an isolated pair of neutral Mo and Pt atoms, lowest electronic state found, classical scattering by the repulsive part of the potential, by centre-of-mass energy | scalar-relativistic CCSD(T) (remark: not checked against measurements) | σ_MT(E = 100 eV) 4.95 Å² | σ_MT(E = 300 eV) 3.34 Å² | σ_MT(E = 1000 eV) 1.99 Å² | σ_MT(E = 3000 eV) 1.12 Å²
rock salt titanium nitride [Fm-3m], vanadium atom occupying a Ti lattice site | DFT-r2SCAN (remark: not checked against measurements) | relaxation volume -0.8 Å3 | solute local moment 1.6 μB | total magnetization change on defect formation 1.3 μB | slope of the defect formation energy versus biaxial strain in the (001) plane (tensile positive) 22 meV/% | formation energy change per unit tensile strain under [100] uniaxial stress 9 meV/%
the reaction Co(iPr-dad)2(g) + SiH3CH3(g) → CoSi(s) + 2 CH3CH(CH3)NCCHNC(CH3)CH3(g) + 1/2 C2H4(g) + 4 H2(g), iPr-dad: 1,4-diisopropyl-1,4-diazabutadiene | ωB97M(2) with measured sublimation enthalpies and rev-vdW-DF2's formation energy of the solid (remark: the same calculation in ωB97M-V missed its lab check) | Δ_rH(298 K) 3.39 eV
low-density non-crystalline InGaZnO4 (mass density 5.53 g/cm³), O atom (bonded to 1 In, 1 Ga and 2 Zn at 1.90 to 2.24 Å), defect-free, quenched sample 6 | DFT-r2SCAN (remark: such values missed their lab check; a learned potential made the glass) | C_Q(¹⁷O) 2.70 MHz | asymmetry η_Q of the quadrupole coupling tensor 0.89